[transition-state theory on rev-vdW-DF2//r2SCAN+rVV10] Si(001)-(2×1), bare except at the reaction site, reaction SnH2* → SnH* + H* (decomposition of an adsorbed fragment; the group's H moves to a surface Si atom that is bonded to its site) bridging neighbouring atoms of two dimers in one row (Si and Si), 2.36 nm² cell (remark: r2SCAN+rVV10 missed its lab check on barriers; a state with two lone dangling bonds may have a lower, spin-polarized form): log10[k(400 °C)/s⁻¹] = 10.9, log10[k(600 °C)/s⁻¹] = 11.3, log10[k(800 °C)/s⁻¹] = 11.6, log10[k(1000 °C)/s⁻¹] = 11.8
[transition-state theory on HSE06-D3(BJ)//r2SCAN+rVV10] α-cristobalite SiO2(101) surface with a single-silanol density of 4.9 nm⁻², reaction O-Ta(NMe2)4* + H2O → O-Ta(NMe2)3(OH)* + HNMe2 (co-reactant's ligand exchange; following O-H* + Ta(NMe2)5 → O-Ta(NMe2)4* + HNMe2; the grafted Ta is bonded to one O of the surface), 1.63 nm² cell (remark: r2SCAN+rVV10 missed its lab check on barriers): log10 of the rate constant in s⁻¹ from the adsorbed state at 300 °C = 9.2, log10 of the rate constant in s⁻¹ from the adsorbed state at 400 °C = 9.7